PBEsol+DMFT predicts that V2MoCo (No. 225) has a maximum PM-phase persistent d-shell moment of 0.501 Bohr magnetons and a maximum equal-time d-shell moment of 1.865 Bohr magnetons.
r2SCAN gives V2GaSi3 (Fdd2) a DOS within ~0.4 eV of E_F of 0.407 states/eV per atom.
r2SCAN predicts that a (001)-oriented film of Mo (thickness ≈ 8 Å, Nb substituted for the outermost Mo) has a DOS within ~0.2 eV of E_F of 0.964 states/eV per atom.
HSE06 gives TaIrCu3Ni (R3m) a bulk modulus K of 230 GPa.
PBEsol gives a neutral missing Ba atom (13-fold site) in Ba2SrMg (No. 99) (32-atom supercell) a DOS within ~0.4 eV of E_F of 1.384 states/eV per atom.
HSE06+D3(BJ) gives a sheet of HfNb2Se6 (C2/m) (1 layer) (remark: doubtful: it includes the strain energy of another functional's geometry) a ΔE_f of -0.90 eV atom⁻¹.
r2SCAN+rVV10 gives a 2D sheet of ThNAt (No. 129) (2 monolayers) a calculated minimum direct band gap of 2.992 eV.
rVV10 gives Bi8Te3 (No. 166) a unit cell dimension a of 4.578 Å and a lattice parameter c of 66.78 Å.
r2SCAN predicts that SrIrSi (No. 198) has a unit cell dimension a of 6.480 Å.
MGGAC gives In3Sb2(10-10) surface (No. 164) (4.2 Å thick) (remark: doubtful) a DOS within ~0.2 eV of E_F of 0.552 states/eV per atom.
optPBE-vdW predicts that a (101)-oriented film of Fe8N (thickness ≈ 8 Å, Al substituted for the outermost Fe) has a work function φ of 4.77 eV.
MS-B86bl predicts that neutral antisite Co on the Ni sublattice (10-fold site) in YCo4Ni8 (No. 12) (26-atom supercell) has a DOS within ~0.4 eV of E_F of 0.871 states/eV per atom, a spin polarization near E_F of -58.19 %, a cell spin magnetic moment of 22.99 Bohr magnetons and a largest single-site spin moment (m_max) of 1.661 Bohr magnetons.
vdW-DF-C09 predicts that a (001) film of Ti2Co7 (about 12 Å thick) has a calculated E_gap of 0.00 eV.
HSEsol predicts that CaZnAsCl (No. 166) has a calculated E_gap of 1.72 eV.
HSE06 gives a Bi dopant on a Nb site in Cr3Si-type Nb3Al (1-in-24 replacement) a substitution energy E_sub of -0.02 eV.
PBEsol gives Fe2Co3Pd2 (C2/m) a volume of 12.0 A^3/atom.